Simulation summary

r2SCAN+D4 run on monoclinic AlIn8As9 (Cm, monoclinic), close pair finished: pairwise interaction energy ΔE_int (positive = repulsive) = -0.002 eV